1. gas-phase reaction W(CH₃)₆ + N₂H₄ → W(NH₂NH)(CH₃)₅ + CH₄: PBE0-D3(BJ)//ωB97X-D3(BJ) (remark: the same calculation in ωB97M-V missed its lab check on activation energies) activation enthalpy ΔH‡ at 298 K for the singlet pathway from isolated reactants 52.7 kJ mol⁻¹
2. COOH adsorbed on Mo(110) precovered with 1.8 CH2CHCHCH2 per nm², 1.12 nm² cell: rev-vdW-DF2 (remark: the layer has a lower arrangement that the search missed) Bader charge on the adsorbate (net) -1.10 e, work function change upon adsorption, ΔΦ -0.06 eV, wavenumber of the stiffest harmonic adsorbate mode 3435 cm-1
3. amorphous SiO₂ surface with 1.4 free OH/nm², etch step (*O)3Si(OH) + HF(g) + NH3(g) → (*O)3SiF + H2O(g) + NH3(g) (HF replacing OH, with NH3 as the proton's relay), initial coordination shell of the reacting Si: 4 O at 1.62, 1.63, 1.65 and 1.66 Å, scissile bond 1.62 Å, supercell area 1.45 nm²: transition-state theory on HSE06-D3(BJ)//r2SCAN+rVV10 (remark: r2SCAN+rVV10 missed its lab check on barriers; a lower path may exist; one patch of a glass that a learned potential made; one site of one small amorphous model; the products lie above the transition state; the surface is metastable, as it has a lower form) log10 of the elementary-step rate constant in s⁻¹ from the adsorbed state at T = 25 °C 0.0, log10 of the elementary-step rate constant in s⁻¹ from the adsorbed state at T = 250 °C 5.8, log10 of the elementary-step rate constant in s⁻¹ from the adsorbed state at T = 600 °C 9.0
4. amorphous phase of In-Ga-Zn-O with 1:3:6 cation stoichiometry, O atom (bonded to 2 Ga and 2 Zn at 1.90 to 2.32 Å), defect-free, melt-quenched sample 8: r²SCAN (remark: such values missed their lab check; a learned potential made the glass) ¹⁷O quadrupolar coupling constant C_Q -3.93 MHz, asymmetry parameter η of the electric field gradient tensor 0.65